DFT results

Cu6SnMoS8 in F-43m, No. 216 was studied in r2SCAN, where its elastic shear modulus equals 25 GPa and its Young's modulus equals 67 GPa.

Within r²SCAN+rVV10, LuBiO3 in R3c is found to have an elastic shear modulus of 26 GPa and a Young's modulus of 72 GPa.

K2CeMnO4 in P2/c was studied in r²SCAN+U, where its elastic shear modulus equals 37 GPa and its Young's modulus equals 96 GPa.

TiNiSi-type ScRuSi was studied in PBEsol, where its elastic shear modulus equals 57 GPa and its Young's modulus equals 153 GPa.

Within r2SCAN, ordered Ni3Ge0.5Si0.5 in P4/mmm, No. 123 is found to have an elastic shear modulus of 105 GPa and a Young's modulus of 273 GPa.

AsPO5 in P212121 was studied in r2SCAN, where its elastic shear modulus equals 76 GPa and its Young's modulus equals 189 GPa.

CuCrO2 in R-3m was studied in r²SCAN+U, where its elastic shear modulus equals 61 GPa and its Young's modulus equals 164 GPa.

Sc2Fe3Ga in R-3m, No. 166 was studied in r2SCAN, where its elastic shear modulus equals 71 GPa and its Young's modulus equals 174 GPa.

Within r²SCAN+U, tetragonal Mg2TiO4 is found to have an elastic shear modulus of 79 GPa and a Young's modulus of 204 GPa.

Within r2SCAN, Hf2NiN in Cmcm is found to have an elastic shear modulus of 80 GPa and a Young's modulus of 213 GPa.

Within r2SCAN, TaNbO2N2 in C2/m, No. 12 is found to have an elastic shear modulus of 76 GPa and a Young's modulus of 204 GPa.

Hf2Mn3Ni in P6_3/mmc, No. 194 was studied in r2SCAN, where its elastic shear modulus equals 85 GPa and its Young's modulus equals 205 GPa.

Cd5Se4S in Imm2 was studied in r²SCAN+rVV10, where its elastic shear modulus equals 15 GPa and its Young's modulus equals 41 GPa.

Within r²SCAN+U, BaCuInF7 in P21/c is found to have an elastic shear modulus of 19 GPa and a Young's modulus of 52 GPa.

Within r2SCAN, Pd7Se4 in P2_12_12, No. 18 is found to have an elastic shear modulus of 29 GPa and a Young's modulus of 81 GPa.

Within r²SCAN+U, Ba2NiUO6 in Fm-3m is found to have an elastic shear modulus of 59 GPa and a Young's modulus of 153 GPa.

BeFe2O4 in Pnma, No. 62 was studied in r²SCAN+U, where its elastic shear modulus equals 106 GPa and its Young's modulus equals 270 GPa.

Within r²SCAN+rVV10, La2ZnO4 in Cmce, No. 64 is found to have an elastic shear modulus of 65 GPa and a Young's modulus of 169 GPa.

Within r2SCAN, Hf4Fe2In5 in Pbam, No. 55 is found to have an elastic shear modulus of 49 GPa and a Young's modulus of 127 GPa.

Within r2SCAN, Nb2S in C2/m, No. 12 is found to have an elastic shear modulus of 62 GPa and a Young's modulus of 161 GPa.

CuNiF6 in R-3, No. 148 was studied in r2SCAN, where its elastic shear modulus equals 31 GPa and its Young's modulus equals 78 GPa.

Mg2HfZr2 in I4/mmm was studied in r2SCAN, where its elastic shear modulus equals 41 GPa and its Young's modulus equals 102 GPa.

Within r2SCAN, Pt2Ge3 in Pnma, No. 62 is found to have an elastic shear modulus of 64 GPa and a Young's modulus of 165 GPa.

Cu2SnTe2S in Imm2 was studied in PBEsol, where its elastic shear modulus equals 22 GPa and its Young's modulus equals 58 GPa.

CdIn2GeN4 in Pmn2_1, No. 31 was studied in r²SCAN+rVV10, where its elastic shear modulus equals 63 GPa and its Young's modulus equals 167 GPa.

ScV15O24 in P1, No. 1 was studied in r²SCAN+U, where its elastic shear modulus equals 92 GPa and its Young's modulus equals 242 GPa.

In the lab, Mg0.25Cd0.75 (P63/mmc) shows a shear modulus of 11 GPa (Voigt average from measured stiffnesses). ordered Mg0.25Cd0.75 in P6_3/mmc, No. 194 was studied in LDA, where its elastic shear modulus equals 17 GPa and its Young's modulus equals 48 GPa.

Within r2SCAN, La4Sn2Sb in I-42d, No. 122 is found to have an elastic shear modulus of 27 GPa and a Young's modulus of 69 GPa.

ordered TiGe0.5Si1.5 in Amm2, No. 38 was studied in r2SCAN, where its elastic shear modulus equals 105 GPa and its Young's modulus equals 248 GPa.

Ba4In6O13 in Iba2 was studied in r2SCAN, where its elastic shear modulus equals 50 GPa and its Young's modulus equals 132 GPa.

Within r²SCAN+rVV10, CuAu-I ordered InGaAs2 in P-4m2 is found to have an elastic shear modulus of 36 GPa and a Young's modulus of 92 GPa.

In the lab, Ni2Si (Pnma) shows a Young's modulus of 160.88 GPa. Within r2SCAN, Ni2Si in P-62m, No. 189 is found to have an elastic shear modulus of 78 GPa and a Young's modulus of 210 GPa.